Calculated properties

| Crystal | Space group | System | Theory | Remark | Result |
|---|---|---|---|---|---|
| Sr3Mg2Al4 | C2/m | - | GGA-PBEsol | - | density of states N(E) averaged over approximately E$_F$ ± 0.2 eV 0.588 states/eV per atom |
| triclinic B2 Cd3 O6 | P$\bar{1}$ | neutral Cd self-interstitial (Cd$_{\mathrm{i}}$), vs. pure elements, 44 atoms/cell | optPBE-vdW | doubtful: it includes the strain energy of another functional's geometry | E$_f$ 2.88 eV |
| trigonal C1 N1 P2 V4 | P$\bar{3}$m1 | - | PBEsol+DMFT | - | largest paramagnetic-state d-shell local moment at long times 0.235 Bohr magnetons; max. instantaneous d moment 1.821 Bohr magnetons |
| cubic Fe1 Ir7 | Fm$\bar{3}$m | neutral Ir vacancy (VIr) (site 1 of 3), 32-atom supercell, Ir-rich conditions | PET-OMat-S (machine-learned potential) | - | E$_f$ 2.02 eV |